Computed values

Calculations on Ru(dmpd)2* → Ru(CH3C(CH)CHC(CH2)CH3)(dmpd)* + H* on Ru(0001) + 3.8 NH/nm² (1.59 nm² cell, dmpd: 2,4-dimethylpentadienyl) with rev-vdW-DF2 yield a magnitude of the transition state's imaginary frequency (rigid slab) of 766 cm-1, a net Bader charge on the adsorbate in the transition state of -0.34 e and a zero-point correction to the forward barrier of -0.17 eV.